{"compound": "HfSn₄SSe₉", "system": "aluminum substitutional on tin (AlSn) (site 2 of 4) in a sheet, 12.5% Al-doped", "method": "r²SCAN", "remark": "doubtful", "net spin moment of the cell [μB]": 0.333, "largest spin moment on one atom [μB]": 0.066}
{"compound": "Ti2SnS6", "space_group": "P-31m", "system": "In substituting for Ti, 1 in 6", "method": "LDA", "remark": "doubtful: it includes the strain energy of another functional's geometry", "substitution energy [eV]": 3.36}
{"compound": "rocksalt PbTe", "space_group": "Fm3̄m", "system": "niobium substitutional on lead (NbPb), sublattice concentration 1/16", "method": "MACE-MPA-0 (machine-learned potential)", "substitution energy [eV]": 1.53}
{"compound": "(110)-oriented BaZn₂ surface", "space_group": "Imma", "system": "4.2 Å thin film", "method": "AM05", "work function [eV]": 0.93}
{"compound": "Nb", "system": "(001)-oriented film, ~14 Å thick, outermost Nb replaced by Mo", "method": "r²SCAN", "work function [eV]": 4.37}
{"compound": "Ba₃SrAg", "space_group": "Pm3̄m", "method": "r²SCAN", "density of states within about 0.4 eV of the Fermi level [states/eV per atom]": 1.287}
{"compound": "(010)-oriented Sc₃SiSe₂ surface", "space_group": "C2/c", "system": "17.2 Å thin film", "method": "r²SCAN", "mean distance to the nearest neighbour [Å]": 2.676, "distance between the film's outermost nuclei [Å]": 15.70, "shortest distance between two atoms [Å]": 2.609}
{"compound": "SrTiSi₂O₇", "space_group": "Cmcm", "system": "iron substitutional on silicon (FeSi), sublattice concentration 1/8", "method": "WC", "net spin moment of the cell [μB]": 4, "largest spin moment on one atom [μB]": 3.018}
{"compound": "(100)-oriented HgZn₄Te₅ surface", "space_group": "I4̄m2", "system": "6.5 Å thin film", "method": "WC", "ionization energy [eV]": 5.07}
{"compound": "Y4GeSnSe2", "space_group": "I-4m2", "method": "HSE06", "density of states within about 0.4 eV of the Fermi level [states/eV per atom]": 0.128}
{"compound": "InGaSSe", "space_group": "C2/m", "method": "GAM", "theoretical widest gap near the Fermi level [eV]": 1.212, "theoretical gap between filled and empty levels [eV]": 1.212}
{"compound": "(110)-oriented Hf₄ZrC₂N₃ surface", "space_group": "I4mm", "system": "6.8 Å thin film", "method": "r²SCAN", "work function [eV]": 2.56}
{"compound": "D022 NbPd₃", "method": "optPBE-vdW", "density of states within about 0.4 eV of the Fermi level [states/eV per atom]": 0.526}
{"compound": "Hf₂ZrS₄Se₂", "system": "freestanding sheet", "method": "r²SCAN+D3(BJ)-ATM", "ionization energy [eV]": 6.27}
{"compound": "Sr₂MgRh₄Ge₃", "space_group": "C222", "system": "bismuth substitutional on germanium (BiGe) (4-fold site), sublattice concentration 1/9", "method": "GGA-PBEsol", "density of states within about 0.4 eV of the Fermi level [states/eV per atom]": 0.441}
{"compound": "MgZn₄S₃Te₂", "space_group": "R3m", "method": "PET-OMAD-S (machine-learned potential)", "shear modulus (Hill average) [GPa]": 20.37, "Young's modulus (Hill average) [GPa]": 54.51, "elastic constant C11 [GPa]": 87.67, "elastic constant C12 [GPa]": 40.75, "elastic constant C13 [GPa]": 33.70, "elastic constant C33 [GPa]": 115.4}
{"compound": "CrGa₃", "space_group": "P4₂/mnm", "system": "neutral missing gallium atom (VGa) (2-fold site), 32 atoms per supercell", "method": "GGA-PBEsol", "remark": "doubtful: the moment doesn't fit the electron count, so bands are partly filled on this k-mesh", "net spin moment of the cell [μB]": 0.853, "largest spin moment on one atom [μB]": 0.288}
{"compound": "RbAu₂PSe₄", "space_group": "I222", "method": "GGA-PBEsol", "theoretical smallest direct gap [eV]": 0.729}
{"compound": "Pb4SeTe2S", "space_group": "Cmmm", "method": "AM05", "remark": "doubtful: the cell and its end members may not have kept one structure", "energy of mixing from Pb4SeTe3 and Pb4SeS3 in the Cmmm structure [meV/atom]": 50.93}
{"compound": "Hf₂CoNi₃Si₄", "space_group": "P4̄m2", "method": "r²SCAN", "bulk modulus [GPa]": 189}
{"compound": "(101̄0)-oriented Rh₂Ga₂Ge surface", "space_group": "P3̄m1", "system": "7.2 Å thin film", "method": "HSE06", "remark": "doubtful: it includes the strain energy of another functional's geometry", "surface energy [J/m2]": 1.46}
{"compound": "TiNbC", "space_group": "R3m", "system": "neutral Ti interstitial, 24-atom cell, from the pure elements", "method": "GGA-PBEsol", "formation energy [eV]": 4.46}
{"compound": "Y₂AgGe₂", "space_group": "P4/mbm", "system": "neutral silver-on-yttrium antisite defect (AgY), 30 atoms per supercell", "method": "HISS", "density of states within about 0.4 eV of the Fermi level [states/eV per atom]": 0.326}
{"compound": "(112̄0)-oriented YTlSSe surface", "space_group": "P6₃mc", "system": "6.0 Å thin film", "method": "r²SCAN", "surface energy [J/m2]": 0.68}